First-principles data

* single V adatom at a close-packed step on V(110): transition-state theory on RPBE with PBEsol's prefactor (remark: the same calculation in r2SCAN+rVV10 missed its lab check on barriers; functionals disagree on its spin; only a scale, as the barrier is under 3 kT) terrace hopping rate per path at 250 °C 1.7e+11 s⁻¹, terrace hopping rate per path at 400 °C 3.1e+11 s⁻¹
* magnesium oxide, Ga substituting for Mg next to Sc substituting for Mg (GaMg–ScMg), charge +1, spin 1/2, about C2v symmetry, nucleus: O with 5 Mg at 2.07 to 2.13 Å and 1 Ga at 2.17 Å, 2.17 Å from the atom with the most spin, mean of 2 alike: r2SCAN on HSE06 geometries (remark: this charge is never the stable one; in a test radical the isotropic part was over 25% off the all-electron value) ¹⁷O isotropic hyperfine coupling constant -119 MHz, ¹⁷O anisotropic HFCC A_aniso (A∥ = A_iso + 2A_aniso) -11.7 MHz
* amorphous Ga-Zn oxide (Ga:Zn = 1:2), O atom (bonded to 1 Ga and 3 Zn; 3.11 Å from the defect) at interstitial H (charge -1; as a hydroxyl; nearest metals Ga at 2.3 Å, Zn at 2.4 Å, Ga at 2.6 Å, Ga at 2.7 Å and Zn at 2.8 Å): HSE06 on r2SCAN geometries (remark: such values missed their lab check; a learned potential made the glass; it may ionize in a larger cell; metals trap two of the electrons, and in HSE06 such forms are almost never as stable as charge +1; the sign means little, as η is near 1) oxygen-17 quadrupolar coupling C_Q -1.00 MHz
* indium arsenide, La substituting for In (LaIn), with 1 × 10²⁰ cm⁻³ of charge-neutral defects: r2SCAN + T-matrix and Boltzmann transport (remark: this method missed its lab check; the host's gap nearly or wholly closes in this functional) lattice thermal conductivity κ_L at room temperature for a boundary mean free path of 20 nm 2.56 W m-1 K-1, lattice thermal conductivity κ_L at room temperature for a boundary mean free path of 100 nm 4.52 W m-1 K-1, lattice thermal conductivity κ_L at room temperature for a boundary mean free path of 1000 nm 6.89 W m-1 K-1